formula & system & theory & A_iso(¹³C) [MHz] & ¹³C anisotropic hyperfine parameter b (A∥ = a + 2b) [MHz] & Voronoi spin population of the atom [electrons] \\
\hline
diamond (carbon) & substitutional Zr dopant, charge -1, spin 1/2, about D2d symmetry, nucleus: C with 4 C at 1.49 to 1.57 Å, 2.58 Å from the atom with the most spin, mean of 4 alike & DD-PBE0 on HSE06 geometries & -2.25 & 0.59 & 0.007 \\